Computed values

We ran PBEsol on rhombohedral Ba1 Nb2 O8 Pb2 (#160) (remark: doubtful: the cell and its end members may not have kept one structure) and found that its energy of mixing from Ba3Nb2O8 and Pb3Nb2O8 in the R-3m structure is 2.537 meV/atom.